DFT results

| Compound | Space group | System | Functional | Remark | Result |
|---|---|---|---|---|---|
| Na2MnP2O7 | P-1 | Mg substituting for Na (5-fold site), 1 in 8 | r2SCAN+rVV10 | - | net μ_spin per cell 19 μ_B; largest local magnetic moment (spin contribution) 4.419 μ_B |
| NaErO₂ | No. 166 | point defect Ce_Er, 25% Ce-doped | DFT-PBEsol | - | net μ_spin per cell 8 μ_B; largest local magnetic moment (spin contribution) 2.678 μ_B |
| Ti₂Si₅C₇ | No. 160 | point defect N_C (site 6 of 7), 14.3% N-doped | WC | doubtful | net μ_spin per cell 0.000 μ_B; largest local magnetic moment (spin contribution) 0.000 μ_B |
| CuCoNiO4 | Imma | neutral Co vacancy, 28-atom cell | PBEsol+SOC | doubtful | net μ_spin per cell 2.967 μ_B |
| KH₃Cu₂Se₂O₁₀ | No. 12 | point defect Vac_H (q = 0) (2-fold site), 36 atoms per supercell | DFT (LDA) | doubtful | net μ_spin per cell 0.000 μ_B; largest local magnetic moment (spin contribution) 0.000 μ_B |
| wurtzite ZnO | P63mc | Nb substituting for Zn, 1 in 18 | optPBE-vdW | doubtful: the moment doesn't fit the electron count, so bands are partly filled on this k-mesh | net μ_spin per cell 1.445 μ_B; largest local magnetic moment (spin contribution) 0.983 μ_B |
| ScAl2N3 | Cm | C substituting for N (site 2 of 6), 8.33% C | DFT-PBEsol | - | net μ_spin per cell 0.998 μ_B; largest local magnetic moment (spin contribution) 0.282 μ_B |
| Ba₄PdP₂ | No. 122 | point defect Co_Pd, 1-in-4 replacement | r2SCAN+rVV10 | doubtful: the moment doesn't fit the electron count, so bands are partly filled on this k-mesh | net μ_spin per cell 2.04 μ_B; largest local magnetic moment (spin contribution) 2.046 μ_B |
| 1T-PtS₂ | No. 164 | point defect Bi_Pt, 1-in-9 replacement | r2SCAN+rVV10 | - | net μ_spin per cell 1 μ_B; largest local magnetic moment (spin contribution) 0.099 μ_B |
| KN₂O₂SF₅ | No. 11 | point defect P_S, 1-in-4 replacement | DFT (LDA) | - | net μ_spin per cell 1 μ_B; largest local magnetic moment (spin contribution) 0.532 μ_B |
| SbTaO4 | Pnna | N substituting for O (2-fold site), 3.12% N | DFT-PBEsol | - | net μ_spin per cell 1 μ_B; largest local magnetic moment (spin contribution) 0.415 μ_B |
| Y2ZrO5 | C2/c | neutral Y vacancy, 32-atom cell | DFT-r2SCAN | - | net μ_spin per cell 3 μ_B; largest local magnetic moment (spin contribution) 0.842 μ_B |